Formula & Space group & System & Functional & Remark & Result \\
\hline
hydroxylated α-Al$_{2}$O$_{3}$(0001) termination with 15.3 μ-OH/nm² & - & Br atom (bonded to Zr; accepting 2 H bonds from O; one of 4 alike) of intact adsorbed ZrBr4, adsorption density 0.73 nm⁻² & r²SCAN+rVV10 & - & bond length Br-Zr 2.66 Å; shortest hydrogen-bond length from H to its acceptor (accepted from O) 2.47 Å; height above the adsorbate-free surface's top heavy atom 2.8 Å \\
low-density a-InGaZnO$_{4}$ (ρ = 5.53 g/cm³) & - & Zn atom (neighbours O at 1.98, 2.03, 2.05 and 2.09 Å; H at 1.78 Å; nearest metal Zn at 2.85 Å; 1.78 Å from the defect) at interstitial H (charge 0; as H on metal; nearest metals Zn at 1.8 Å, In at 2.2 Å, In at 3.0 Å, Zn at 3.1 Å and Zn at 3.3 Å) & LAK on r²SCAN geometries & a learned potential made the glass; the structure isn't a minimum in HSE06; this form is never the stable one in HSE06 & net s spin on the atom (in its PAW sphere) -0.010 electrons; net p spin on the atom (in its PAW sphere) -0.003 electrons; net d spin on the atom (in its PAW sphere) 0.054 electrons \\
surface reaction CH$_{2}$NH_ads → CHNH_ads + H_ads on HfN(100), Hf/N termination & - & - & rev-vdW-DF2 & not checked against measurements; the program warned about an electronic state & reaction energy (each species adsorbed separately) 0.15 eV \\
Sn_Zn point defect close to the interface of amorphous Al$_{2}$O$_{3}$ on amorphous InGaZn$_{4}$O$_{7}$ & - & at a depth of 6.8 Å in amorphous InGaZn$_{4}$O$_{7}$ from interface 1 & DFT (r2SCAN) & one site in one model; shallow levels aren't counted & stable charge across the gap of amorphous InGaZn4O7 2 e \\
Mo–C$_{6}$H$_{6}$ bond cleavage in adsorbed Mo(C$_{6}$H$_{6}$), giving Mo* + C$_{6}$H$_{6}$*, on Mo(111) & - & - & optB88-vdW//rev-vdW-DF2 & the same calculation in rev-vdW-DF2 missed its lab check; the saddle has no imaginary mode on a rigid slab; an earlier saddle may be higher & activation barrier from the adsorbed reactant 0.97 eV \\
gas-phase reaction Se(NMe2)2 + H2O → Se(NMe2)(OH) + HNMe2 & - & - & PBE0-D3(BJ)//ωB97M-V & not checked against measurements; the barrier from the reactants' complex may be much higher & activation enthalpy at 298 K (one step, from separated reactants) 133.1 kJ/mol \\
the gas-phase reaction GaMe2(nBu) → GaMe2 + nBu & - & - & a collision-limit estimate on ωB97M(2)//PBE0-D3(BJ) & not checked against measurements & log10 of an upper bound on the high-pressure rate constant in s⁻¹ (200 °C) -13.7; log10 of an upper bound on the high-pressure rate constant in s⁻¹ (300 °C) -7.8; log10 of an upper bound on the high-pressure rate constant in s⁻¹ (400 °C) -3.7 \\
fluorinated wurtzite ZnO(10-10), with 11.9 F per nm² & - & reaction Zn(CF3COO)2* → Zn vacancy + Zn(CF3COO)2(g) at a top Zn atom (originally bonded to 4 F and 1 O), 1.34 nm² cell & rev-vdW-DF2//r²SCAN+rVV10 & not checked against measurements; the surface is metastable, as it has a lower form & desorption energy of the etch product 2.75 eV \\
interstitial H near the interface of Al2O3 on 4H-SiC(0001) & - & 2.0 Å into the amorphous Al2O3 from interface 1, the Si face, (0001), of 4H-SiC against Al2O3, bonded to 1 O at charge +1, bonded to 2 Al at charge -1, Fermi level at the VBM of 4H-SiC, against H2 molecules & HISS & one site in one model; not checked against measurements & formation energy (charge +1) -1.72 eV; formation energy (charge -1) 3.76 eV \\
rutile-type TiO$_{2}$ with 1 substitutional Nd on the Ti sublattice and 1 interstitial H per 8-formula-unit cell & - & most stable of the configurations tested, unstressed, P1 space group & DFT-PBEsol & not checked against measurements; the rutile cell is partly reconstructed & lowest zone-center optical phonon (25-atom cell, no LO-TO splitting) 62 cm-1; highest zone-center optical phonon (25-atom cell, no LO-TO splitting) 3341 cm-1 \\
gas-phase dissociative ionization e⁻ + Ga(MeCp)Me2 → GaMe2⁺ + MeCp + 2 e⁻ & - & - & ωB97M-V//ωB97X-D3(BJ) & not checked against measurements & thermochemical threshold energy at 0 K 8.74 eV \\
(2×1)-reconstructed Ge(100) surface with each dimer atom capped by a single H & - & etch step (*Ge)2(*GeH)GeH + H2(g) → (*Ge)(*GeH)GeH2 + *GeH (H2 breaking the Ge-Ge back bond), in-plane cell area of 1.28 nm² & r²SCAN+rVV10 & - & change in the cell's outward dipole (at the transition state, from the surface before the step) -0.18 e Å; change in the cell's outward dipole (with the products adsorbed, from the surface before the step) -0.02 e Å \\
(2×1)-reconstructed Si(100) surface with each dimer atom capped by a single F & - & etch step (*Si)2(*SiF)Si• + Br2(g) → (*Si)2(*SiF)SiBr + Br(g) (the dangling bond taking Br from Br2), in-plane cell area of 1.18 nm² & rev-vdW-DF2//r²SCAN+rVV10 & not checked against measurements; other bonds change too; without the halogen atom's spin-orbit coupling & reaction energy (from the separated reactants to the separated products) -1.20 eV; reaction energy (from the separated reactants to the adsorbed products, before desorption) -2.90 eV \\
an O vacancy with added N near the interface of orthorhombic Hf0.5Zr0.5O2(100) on amorphous SiO2 & - & 0.7 Å into the orthorhombic Hf0.5Zr0.5O2 from interface 1 & TASK & one site in one model; a metastable level in HSE06; includes a wider rearrangement of the stack; the same calculation in HSE06 missed its lab check & transition level above valence band of orthorhombic Hf0.5Zr0.5O2 (+3/+2) 1.77 eV; transition level above valence band of orthorhombic Hf0.5Zr0.5O2 (+2/+1) 1.71 eV; transition level above valence band of orthorhombic Hf0.5Zr0.5O2 (+1/0) 1.80 eV \\
a-HfO$_{2}$ & - & one Kr atom, at the transition state in the bottleneck of one simulation cell, within a ring of 6 Hf and 6 O, centered 0.78 Å from the nearest atom of the unperturbed glass, shortest contact Kr···O 2.44 Å & r²SCAN+rVV10 & a learned potential made the glass; bonds of the glass change; a lower path may be missing & Bader charge of Kr 0.06 e; largest displacement of an atom of the glass 1.95 Å; strain energy of the glass 4.44 eV \\
Pca2₁ HfO$_{2}$ with 18.8% In on cation sites, compensated by vacancies on 4.69% of O sites & - & unstressed, disorder represented by a single Hf$_{26}$In$_{6}$O$_{61}$ quasirandom cell & DFT (LDA) & the polar phase is strongly distorted & mean static permittivity (at fixed strain) 25.7; static permittivity along the long axis a (at fixed strain) 20.2; static permittivity along b (at fixed strain) 23.4; static permittivity along the polar axis c (at fixed strain) 33.5 \\
initially bare AlN(10$\bar{1}$0), after replacing 1.1 N per nm² by 3 Br each & - & cell area 0.93 nm² & r²SCAN+rVV10 & - & mean Bader charge (added Br bonded to 1 Al) -0.82 e; mean Br-Al bond length (added Br bonded to 1 Al) 2.304 Å \\
amorphous In-Ga-Zn-O (In:Ga:Zn = 1:2:1) & - & O atom (bonded to 2 In and 1 Ga at 1.86 to 2.16 Å), sample 2, generated by quenching, no defect introduced & HSE06 on r²SCAN geometries & such values missed their lab check; a learned potential made the glass & quadrupole coupling C_Q of ¹⁷O 5.37 MHz \\
*CH$_{3}$CNHCH → *CH$_{3}$CNCH + *H over Ir(111) & - & - & RPBE//rev-vdW-DF2 & not checked against measurements & reaction energy (each species adsorbed separately) 0.62 eV \\
interstitial F at the (111) twin boundary in NiSi with the MnP structure & - & most favorable interstitial site, 1 solute per 1.14 nm² of boundary & DFT (r2SCAN) & not checked against measurements & segregation energy from an interstitial site in bulk NiSi (negative if bound) -1.56 eV \\
cobalt disilicide & Fm$\bar{3}$m & Ge incorporated on the Co sublattice & RPBE + defect scattering theory & not checked against measurements & residual resistivity in the dilute limit 5.91 μΩ cm per at.% \\
SiF3I adsorbed on Si-terminated NiSi2(111) & - & - & optB88-vdW//rev-vdW-DF2 & the same calculation in rev-vdW-DF2 missed its lab check & adsorption energy (negative if bound) -0.43 eV; formation energy (against HF(g), SiH4(g), HI(g) and H2(g)) -5.03 eV \\
LaF3(0001) & - & ligand transfer F* + SiCl4 → Cl* + SiFCl3, which hands Cl to a top La atom (originally bonded to 9 F), 1.33 nm² cell & transition-state theory on r²SCAN+rVV10 & this method missed its lab check on barriers; other bonds change too & log10 of the rate of crossing the barrier in s⁻¹ (from the gas at 1 Torr, per free site, 150 °C) 3.4; log10 of the rate of crossing the barrier in s⁻¹ (from the gas at 1 Torr, per free site, 250 °C) 3.0; log10 of the rate of crossing the barrier in s⁻¹ (from the gas at 1 Torr, per free site, 350 °C) 2.8; log10 of the rate constant of crossing the barrier in s⁻¹ (from the adsorbed state, 150 °C) 8.4; log10 of the rate constant of crossing the barrier in s⁻¹ (from the adsorbed state, 250 °C) 9.3; log10 of the rate constant of crossing the barrier in s⁻¹ (from the adsorbed state, 350 °C) 9.9 \\
Y(SiH$_{3}$)Cl + Cl⁻ channel of DEA to gaseous Y(SiH$_{3}$)Cl$_{2}$ & - & - & PBE0-D3(BJ)//ωB97X-D3(BJ) & not checked against measurements & thermochemical threshold energy at 0 K 1.77 eV \\